Simulation summary

compound & system & theory & remark & E$_{vac}$(with adsorbate) − E$_{vac}$(without adsorbate) [eV] \\
\hline
β-Si3N4(0001) with 6.0 NH2 and 6.0 NH per nm² & intact adsorbed GeCl4, coverage 0.67 per nm² & r2SCAN on r2SCAN+rVV10 geometries & a bond of the surface opens & 1.85 \\
low-cristobalite SiO$_2$ (101) facet terminated by single silanols at 4.9/nm² & adsorbed product of the step O-MoOCl3* + H2O → O-MoCl3(OH)2* (earlier: MoOCl4 binds at O-H and loses Cl as HCl), at a coverage of 0.61/nm² & r2SCAN on r2SCAN+rVV10 geometries & the product may have lower forms & -0.19 \\
hydroxylated α-Al$_2$O$_3$(0001) (15.3 bridging OH/nm²) & adsorbed product of the step Ru(chd)(CO)3 → Ru(chd)(CO)2* + CO (chd = 1,3-cyclohexadiene), at a coverage of 0.73/nm² & r2SCAN on r2SCAN+rVV10 geometries & the product may have lower forms & 0.42 \\
Cl-terminated Si(100)-(2×1) (one Cl per dimer atom) & intact adsorbed imidazole, at a coverage of 0.85/nm² & r2SCAN on r2SCAN+rVV10 geometries & a bond of the surface opens & -1.43 \\